According to RPBE, diffusion of W along the Σ9 (221)[1-10] symmetric tilt grain boundary of fcc Rh (remark: the same calculation in r2SCAN missed its lab check) has a segregation energy, E_seg, with respect to the most stable bulk site in Rh (negative for attraction) of -0.15 eV.

According to LAK on r²SCAN geometries, a Ga atom (bonded to 4 O; 3.74 Å from the defect) at an O vacancy holding one H (charge +1; as H on metal; the missing O was bonded to 3 Ga; nearest metals Ga at 1.9 Å, Ga at 2.0 Å, Ga at 2.3 Å, Ga at 3.4 Å and Ga at 3.4 Å) in amorphous gallium zinc oxide with an atomic Ga:Zn ratio of 5:1 (remark: such values missed their lab check; a learned potential made the glass) has a ⁷¹Ga NMR quadrupolar coupling parameter C_Q of 12.1 MHz.

At the PBE0-D3(BJ) on r²SCAN+rVV10 geometries level, the reaction Ge-Se + HBr → Ge-Br + H-Se of one molecule with one Ge-Se bond in non-crystalline GeSe2 (at the bond with the lowest TS energy found) (remark: barely checked against measurements; a learned potential made the glass; probably about 0.2 eV too low, to judge by coupled cluster on molecules) shows a barrier height from the molecule's lowest-energy configuration adjacent to the bond of 0.57 eV.

At the optB88-vdW//rev-vdW-DF2 level, SiH4(a) → SiH3(a) + H(a) on the Ru(0001) surface with a preadsorbed fluorine density of 11.8 atoms/nm² (cell cross-section 1.02 nm^2) (remark: the same calculation in rev-vdW-DF2 missed its lab check on clean surfaces' barriers; an adsorbed state may be short-lived; the barrier may be too high, as the path starts above the reactants' lowest state; the layer rearranges into a higher form than its reference, and a lower one may exist; a lower path, on which other bonds change too, may exist; the barrier may be too low, as DFT didn't follow the whole path) shows a reverse barrier height, E_b,rev, from products at infinite separation on the surface of 0.87 eV.

According to r²SCAN, an O atom (bonded to 1 In and 2 Ga; 2.57 Å from the defect) at interstitial H (charge -1; as H on metal; nearest metals Ga at 1.7 Å, Zn at 1.7 Å, Ga at 2.4 Å, In at 2.9 Å and In at 2.9 Å) in amorphous In-Ga-Zn-O (In:Ga:Zn = 3:2:1) (remark: such values missed their lab check; a learned potential made the glass; usually not the lowest form at this charge) has a ¹⁷O quadrupole coupling C_Q (eQV_zz/h) of 4.12 MHz and an asymmetry η_Q of the quadrupole coupling tensor of 0.66.

According to HSE06, Zn-site Pt (PtZn) in B4 ZnO (net spin moment: 0 μB for charge 0, 1 μB for charge -1, metastable defect configuration for charge 0) (remark: such energies were too low in their lab check) has a vertical photoionization energy for electron emission from charge state -1 of 1.10 eV and a vertical emission energy for radiative capture of a hole by the defect in charge state -1 of 1.44 eV.

According to HSE06, O-site Cl complexed with Ga-site Be (ClO–BeGa) in monoclinic Ga2O3 (global-minimum configuration found for each charge state) (remark: the spin is unsure; not checked against measurements) has a relaxation volume ΔV_rel of the +2 charge state, Fermi energy at the valence band edge of 3.1 Å3, a charge-state +2 relaxation volume, Fermi level pinned to the conduction band edge of 18.0 Å3, a gradient of formation energy against tensile biaxial strain, (001) plane, charge +2, p-type limit (E_F at VBM) of 87 meV/% and a first derivative of the defect formation energy with respect to tensile strain, [100] uniaxial stress, q = +2, Fermi level pinned at the top of the valence band of 85 meV/%.

According to ωB97M-V/SMD//B3LYP-D4, the aqueous cleavage of the Si-O bond of Si(NH2)2(OH)-OSiH3 (a cluster model of silicon oxynitride) by OH⁻ with N(CH3)4⁺ (3 further explicit waters, etchant at 1 mol/L, its parts already together, associative path) (remark: this method missed its lab check; the change with temperature is unreliable) has a Gibbs energy of activation at 80 °C taken as the largest increase from the reactants or any preceding minimum of 56.0 kJ/mol and a log10 of the Eyring rate constant per bond (s⁻¹) at 80 °C and 1 M preassociated etchant of 4.6.

According to r²SCAN molecular dynamics, the recoil ejection of H from the surface of 4H-SiC(0001), with one H on each top Si atom (kick along the outward normal to the H atom, which has 1 H-Si bond to the surface and is outermost, 0.98 nm² cell at 0 K, one trajectory after a recoil of 4.075 eV) has a potential energy gain after 2.04 fs of 1.20 eV, a potential energy gain after 4.68 fs of 2.68 eV, a potential energy gain after 8.7 fs of 3.46 eV and a potential energy gain after 13.47 fs of 3.73 eV.

According to HSE06, Al-site Ca complexed with Al-site C (CaAl–CAl) in corundum (Al2O3) (charge -1, spin 1/2, about C1 symmetry, nucleus: O with 1 C at 1.34 Å, 2 Al at 1.89 to 2.10 Å and 1 Ca at 2.11 Å, 1.34 Å from the atom with the most spin) has an isotropic ¹⁷O hyperfine constant A_iso of -41.1 MHz, a ¹⁷O anisotropic hfi parameter (A∥ − a)/2 of -13.8 MHz, a ¹⁷O C_Q of -8.81 MHz, an asymmetry of the EFG tensor of 0.21, an integrated spin magnetization in the atom's Voronoi volume of 0.070 electrons and a PAW-sphere s spin population of the atom of 0.004 electrons.

At the rev-vdW-DF2 level, the reaction Ni(tmeda)Cl2* → NiCl2* + tmeda* on Al-terminated Ni2Al3(10-11) (tmeda: tetramethylethylenediamine) (remark: this method puts whole depositions too far uphill) shows a reaction energy for separately adsorbed reactants and products of -0.17 eV.

At the r²SCAN+rVV10 level, a free-standing (011) film of 8 cation layers cut from polar orthorhombic (Pca21) Hf0.5Zr0.5O2 (polar axis c, Hf and Zr in alternate planes, 1×2 cell, with 3 × (OH⁻ added on the positive face and H⁺ added on the negative face) per 75 Å² cell) (remark: not checked against measurements; it may have no barrier to the lower form; only metastable) shows an average bond length of 2-fold coordinated O at the positive polar surface of 2.03 Å, an average Bader charge of O_2c on the P+ surface of -1.30 e, an average bond length of 3-fold coordinated O at the positive polar surface of 2.12 Å and an average Bader charge of O_3c on the P+ surface of -1.30 e.

At the harmonic transition-state theory on RPBE//rev-vdW-DF2 level, the reaction Zr(N(CH3)2)3(Cp)* → Zr(N(CH3)2)2(Cp)* + N(CH3)2* on Al-terminated D023-ZrAl3(110) (remark: the reactant is unbound in this method, so this means little) shows a decadic logarithm of the forward rate coefficient in s⁻¹ at 200 °C of 6.1, a decadic logarithm of the forward rate coefficient in s⁻¹ at 300 °C of 7.1 and a decadic logarithm of the forward rate coefficient in s⁻¹ at 400 °C of 7.8.

At the r²SCAN level, an O atom (bonded to 1 In and 3 Zn; 2.55 Å from the defect) at an O vacancy with one H 3.5 Å away (charge -1; as H on metal; the missing O was bonded to 1 In and 3 Zn; the metals nearest to the vacant site are Zn at 1.5 Å, Zn at 2.0 Å, Zn at 2.1 Å, In at 2.1 Å and In at 3.5 Å) in amorphous indium zinc oxide with an atomic In:Zn ratio of 1:3 (remark: not checked against measurements; a learned potential made the glass; it may ionize in a larger cell; metals trap two of the electrons, and in HSE06 such forms are almost never as stable as charge +1; without the cell's charged background, about 0.2 eV higher per unit of positive charge; with the core hole its sign may differ) shows an initial-state chemical shift of the O 1s binding energy from its mean in the defect-free film of -0.21 eV and a change in the atom's initial-state O 1s binding energy on introducing the defect of -0.33 eV.

At the DD-PBE0 on HSE06 geometries level, Hf-site Ta complexed with Hf-site Mg (TaHf–MgHf) in monoclinic HfO2 (P21/c, No. 14) (charge 0, spin 1/2, about C1 symmetry, nucleus: Hf with 7 O at 2.03 to 2.21 Å, 2.17 Å from the atom with the most spin) (remark: this charge is never the stable one) shows an integrated spin magnetization in the atom's Voronoi volume of -0.012 electrons.

According to optB86b-vdW on r²SCAN geometries, Pd migration by the vacancy mechanism in VN (P-6m2) (on N's site, paired with a vacancy of N) (remark: the same calculation in r2SCAN missed its lab check; an upper bound) has an E_a for diffusion at constant c_v of 2.25 eV.

At the binary-encounter-Bethe (BEB) theory on G0W0 levels//ωB97X-D3(BJ) level, gaseous SnF3Br (name: bromotrifluorotin) (remark: not checked against measurements) shows an electron-impact ionisation rate coefficient for Maxwellian electrons at kT = 2 eV of 7.7e-17 m³/s, an electron-impact ionisation rate coefficient for Maxwellian electrons at kT = 3 eV of 9.5e-16 m³/s, an electron-impact ionisation rate coefficient for Maxwellian electrons at kT = 5 eV of 8.4e-15 m³/s and an electron-impact ionisation rate coefficient for Maxwellian electrons at kT = 10 eV of 5.5e-14 m³/s.

At the r²SCAN level, P-site O at the 90° In-core Shockley partial in InP (F-43m, No. 216) (Burgers vector 1/6⟨112⟩, line along ⟨110⟩, glide plane (111), core structure: glide set, with the double-period reconstruction, one defect per 16.7 Å of line) (remark: this method missed its lab check in Si; includes the potential of a charged line, which depends on the cell) shows a defect–dislocation binding energy at E_F = E_V + 0.54 eV, positive for attraction of 0.96 eV and a defect–dislocation binding energy at E_F = E_V + 1.03 eV, positive for attraction of 0.80 eV.

At the r²SCAN level, PtAl2 (Fm-3m, No. 225) (fluorite structure, (110)[1-10] shear, other stress components relaxed) (remark: past the first instability in r2SCAN) shows a shortest interatomic distance d(Al–Al) at the highest stress for pairs that were neighbours before straining of 2.5 Å, a max. Al-Al interatomic distance at max. stress (zero-strain neighbor list) of 3.69 Å, a minimum Pt–Al distance at maximum stress among atoms that are neighbors in the unstrained crystal of 2.55 Å and a maximum Pt–Al bond length at peak stress (bonds as defined in the unstrained crystal) of 2.73 Å.

At the r²SCAN level, (111) cleavage through a layer of substitutional Ta on Ir sites in Ir (Fm-3m, No. 225) (3.91 Ta atoms/nm² (1 per 4 primitive surface cells), charge-neutral supercell, cleaved between atomic layers 2.22 Å apart) shows a rigid-body separation energy E_sep at a crack opening of 0.25 Å of 0.567 J/m^2, a rigid-body separation energy E_sep at a crack opening of 0.45 Å of 1.399 J/m^2, a rigid-body separation energy E_sep at a crack opening of 0.65 Å of 2.249 J/m^2, a rigid-body separation energy E_sep at a crack opening of 0.9 Å of 3.162 J/m^2, a rigid-body separation energy E_sep at a crack opening of 1.4 Å of 4.366 J/m^2 and a rigid-body separation energy E_sep at a crack opening of 2.2 Å of 5.128 J/m^2.

At the r²SCAN level, an O atom (of a hydroxyl; neighbours Zn at 2.00 Å (which has 4 O), Zn at 2.06 Å (4 O), Ga at 2.12 Å (3 O); H at 0.996 Å; 1.0 Å from the defect) at interstitial H (charge -1; as a hydroxyl; nearest metals Zn at 2.5 Å, Ga at 2.5 Å, Zn at 2.6 Å, Ga at 2.7 Å and Zn at 2.8 Å) in amorphous gallium zinc oxide with an atomic Ga:Zn ratio of 1:2 (remark: such values missed their lab check; a learned potential made the glass; it may ionize in a larger cell; metals trap two of the electrons, and in HSE06 such forms are almost never as stable as charge +1) shows a ¹⁷O quadrupole coupling C_Q (eQV_zz/h) of -3.93 MHz and an asymmetry η_Q of the quadrupole coupling tensor of 0.35.

At the RPBE level, the As_2O≡Ga• defect near the interface of Al2O3 on cation-ended In0.5Ga0.5As(001) (0.5 Å into the In0.5Ga0.5As from interface 1, the upper cation-terminated (001) face of In0.5Ga0.5As against Al2O3, total charge 0, reaction: among the atoms of Ga• + HCl, a step that breaks As-In, In-O, O-Al and Cl-H and forms In-O, In-Cl, Ga-H and Al-O) (remark: one path at one site in one model; a more direct path may be much lower; an end point may not be fully relaxed; not checked against measurements) shows a transition-state energy relative to the isolated neutral dangling bond and gas-phase HCl of 0.80 eV.

At the r²SCAN+rVV10 level, a freestanding 2H-phase MoS2 monolayer with one S atom replaced by P under 2% in-plane biaxial tension (remark: a lower bound, as the guest's own compounds aren't counted; not checked against measurements) shows a neutral-defect formation energy (molybdenum-rich, P from black phosphorus) of 0.54 eV and a neutral-defect formation energy (sulfur-rich, P from black phosphorus) of 1.91 eV.

At the binary-encounter-Bethe (BEB) theory on G0W0 levels//ωB97X-D3(BJ) level, gaseous In(SH)2 (name: bis(sulfanyl)indium) (remark: not checked against measurements) shows an electron impact energy at maximum σ_ion of 62 eV.

At the HISS level, a Se vacancy with added 2 F near the interface of amorphous Al2O3 on monolayer WSe2 (within 1L WSe2, 1.6 Å away from interface no. 1) (remark: one site in one model; shallow levels aren't counted; the passivant doesn't stay bonded at the defect; includes a wider rearrangement of the stack) shows an equilibrium charge state at E_F = E_VBM of monolayer WSe2 of 0.00 e and a stable defect charge at E_C − E_F = 0 in 1L WSe2 of -3 e.

According to binary-encounter-Bethe (BEB) theory on G0W0 levels//ωB97X-D3(BJ), gaseous ZrH3(SH) (name: trihydrido(sulfanyl)zirconium) (remark: not checked against measurements) has an electron-impact ionisation rate coefficient for Maxwellian electrons at kT = 2 eV of 3.8e-16 m³/s, an electron-impact ionisation rate coefficient for Maxwellian electrons at kT = 3 eV of 3.1e-15 m³/s, an electron-impact ionisation rate coefficient for Maxwellian electrons at kT = 5 eV of 1.9e-14 m³/s and an electron-impact ionisation rate coefficient for Maxwellian electrons at kT = 10 eV of 9e-14 m³/s.

At the HSE06 level, a Ga vacancy near the interface of SiO2 on the polar faces of Al0.25Ga0.75N (0.8 Å into the Al0.25Ga0.75N from interface 1, the metal face, (0001), of Al0.25Ga0.75N against SiO2, at a site bonded to 3 N + 1 O) (remark: one site in one model; the defect moves or rebonds away from this site) shows a net spin moment, q = +3 of 0.00 μ_B and a smallest N-N interatomic distance across the vacant site (charge state +3) of 1.09 Å.

According to ωB97M-V//ωB97X-D3(BJ), the gas-phase dissociation ScCl2(SMe)⁺ → ScCl2 + SMe⁺ (rearranged) (remark: not checked against measurements; unsure, as CCSD(T) disagrees) has a reaction energy for dissociation at 0 K of 2.55 eV.

At the rev-vdW-DF2 level, the reaction Cu(iPr-amd)* + H* → Cu* + HiPr-amd* on Al-terminated θ-CuAl2(001) precovered with 16.4 H per nm² (1.83 nm² cell, HiPr-amd: N,N'-diisopropylacetamidine, iPr-amd: N,N'-diisopropylacetamidinate) (remark: this method missed its lab check on clean surfaces' barriers; the barrier may be too high, as the path starts above the reactants' lowest state; the surface itself rearranges; the layer rearranges into a higher form than its reference, and a lower one may exist; may include a further rebuilding of the surface; the clean surface's value is doubtful; the barrier may be too low, as DFT didn't follow the whole path; the clean surface's cell may differ in width) shows a coverage-induced shift of the transition-state energy from its clean-surface value, both relative to the gas phase of 1.06 eV.

According to r²SCAN ΔSCF on r²SCAN+rVV10 geometries, an N atom (bonded to 2 Si and 2 Ti of the surface) of reacted Co(CO)3(NO) (split into C3CoO3 (on Si and Ti), N (on Si and Ti) and O (on Si and Ti)) on clean C54-TiSi2(001) (at a coverage of 0.64/nm²) (remark: not checked against measurements; the thin slab distorts; the surface is metastable, as it has a lower form; other products may be lower) has a N 1s BE shift (adsorbate-free surface WF added, ref. N bound to O and Co in Co(CO)3(NO) gas) of -7.93 eV, an initial-state part of the N 1s shift (relative to N bonded to O and Co in gaseous Co(CO)3(NO), after adding the adsorbate-free surface's work function) of -5.39 eV and a final-state (screening) part of the N 1s shift (relative to N bonded to O and Co in gaseous Co(CO)3(NO), after adding the adsorbate-free surface's work function) of -2.54 eV.

According to r²SCAN+rVV10, layered hexagonal (held flat) GaN with Be on 4.17% of the cation sites and Hf on 4.17% of the cation sites (stress-free, one quasi-random Ga44Be2Hf2N48 cell) has a volume per cation of 22.26 Å3 and a c/a ratio of 1.433.

At the HSE06-D3//r²SCAN+rVV10 level, NH2 on β-Si3N4(0001) (6.0 Si-H/nm², 6.0 NH/nm²) (non-dissociative adsorption, θ = 0.67 nm⁻²) (remark: not checked against measurements; at best metastable, as a reacted form is lower in r2SCAN+rVV10) shows an E_slab+ads − E_slab − E_ads,free of -0.31 eV.